DFT results

GGA-PBEsol gives HfZrFe4 in P-3m1 a transverse speed of sound in a polycrystal of 2.810 km/s and an elastic Debye temperature of 390.9 K.
HSE predicts that Fe₂CoNi₄ in Imm2, orthorhombic (at the lattice parameters of Fe₂PtNi₄) has a magnetic moment of 1.63 μB per atom.
GGA-PBEsol predicts that Cd₃SnZnTe₅ in R3m, rhombohedral (remark: doubtful) has a density of states within about 0.2 eV of the Fermi level of 0.175 states/eV per atom.
DFT-LDA gives CaV₂O₆ in C2/m, monoclinic (under uniaxial strain of -1.5% in the [010] direction, other dimensions fixed) (remark: doubtful) an electron effective mass of 2.03 electron masses.
GGA-PBEsol gives NaInHfF₆ in P312, trigonal a formation energy of -3.06 eV per atom.
BLYP predicts that MnCd₇SeTe₇ in Pmm2, orthorhombic has a magnetic moment of 0.31 μB per atom.
r²SCAN gives BaScGeF in P4/nmm, tetragonal a volume of 25.3 Å³ per atom.
rev-vdW-DF2 gives AsP₃ in R3m, rhombohedral (biaxially strained by -1.5% in the (0001) plane) (remark: doubtful: it relaxed to a cell whose proportions differ from the given one's by over 8%) a volume of 20.1 Å³ per atom.
PBEsol+D3(BJ) predicts that Sr₄CaZn in P4/mmm, tetragonal (biaxially strained by -2.4% in the (001) plane) has a calculated band gap of 0.00 eV.
PET-OMat-S (machine-learned potential) predicts that Na₂CaSiSe₄ in I-42m, tetragonal (remark: without LO-TO splitting) has a highest zone-center phonon of 397 cm⁻¹.
MS-PBEl gives CrMn₂Fe in Fm-3m, cubic (remark: doubtful) a formation energy of -0.03 eV per atom.
HSE predicts that CsRb2CdF5 in Immm (-2.25% biaxial strain in the (100) plane) has a longest distance from Rb to its first shell of neighbours of 2.943 Å and a strain normal to the (100) plane of 1.363 %.
vdW-DF-cx gives CoIrNiSi₆ in P3m1, trigonal a density of states within about 0.2 eV of the Fermi level of 0.240 states/eV per atom.
r²SCAN+rVV10 gives MgZrCoIn in F-43m a volume of 16.8 Å³ per atom.
DFT-LDA gives Bi₂TeI in R-3m, rhombohedral (biaxially strained by -2.4% in the (0001) plane, cell otherwise fixed) a calculated band gap of 0.00 eV.
r²SCAN gives CsK₂Cl₃ in P-3m1, trigonal a volume of 34.7 Å³ per atom.
HSE gives Al3SbO7 in R3m (on the lattice of Al3PO7) a calculated smallest direct gap of 3.931 eV and a hole mass (harmonic mean over directions) of 1.942 m_e.
GGA-PBEsol gives Co₈InSiAl₆ in Fmmm, orthorhombic (spins antiparallel between neighbouring (010) planes) a density of states within about 0.4 eV of the Fermi level of 0.600 states/eV per atom, a largest spin moment on one atom of 0.014 μB and an energy relative to the ferromagnetic start of 1.47 meV per Co atom.
PET-OMat-S (machine-learned potential) predicts that NiCo₂Si₂ in Pmma, orthorhombic has a formation energy of -0.45 eV per atom.
HSE gives IrCo₆Ti₅ in Cmmm, orthorhombic (remark: doubtful: it includes the strain energy of another functional's geometry) a formation energy of -0.11 eV per atom.
WC predicts that Ba₃ZnSe₄ in R-3c, rhombohedral has a volume of 31.5 Å³ per atom.
PBEsol+DMFT predicts that AlB2-type MnB2 in P6/mmm (+3.38% shear strain between [1-100] and [0001]) has a largest lasting moment of a d shell in the paramagnet of 1.812 μB and a largest instantaneous moment of a d shell of 2.495 μB.
MACE-MPA-0+D3(BJ) (machine-learned potential) predicts that Ag₂HgSiSeTe₃ in Cm, monoclinic (remark: without LO-TO splitting) has a highest zone-center phonon of 351 cm⁻¹.
mTASK gives Y₄C₃ in I-43d, cubic (pressure: 1.5 GPa) a calculated band gap of 1.14 eV.